First-principles data

monoclinic Ba4Sr3Ca2 (space group C2/m, No. 12) by r2SCAN => lattice constant a 19.82 Å, lattice constant b 6.869 Å, lattice constant c 7.964 Å, density 2.923 g/cm³, mean distance to the nearest neighbour 4.107 Å, β of the conventional cell 110.8 °
L12 PtCu3, Ag_Pt, sublattice concentration 1/8 by r2SCAN => lattice constant a 3.688 Å, mean distance from the doped site to its 12 nearest neighbours 2.625 Å, change in volume per atom 0.399 %